{"compound": "ordered SnS1.5Se0.5", "space_group": "Cm", "system": "Cm ordering, 38% unlike pairs", "method": "r2SCAN+rVV10", "formation energy from the elements [eV/atom]": -0.56}
{"compound": "rutile vanadium dioxide", "system": "-3.6% axial strain in the [001] direction", "method": "PBE", "N(E) within ~0.2 eV of EF [states/eV per atom]": 0.531, "spin polarisation in the vicinity of the Fermi level [%]": 74.10, "largest atomic spin magnetic moment [μ_B]": 0.982, "E_strained − E_unstrained [meV atom⁻¹]": 15.59, "σ_uniaxial (tensile > 0) [GPa]": -13.10}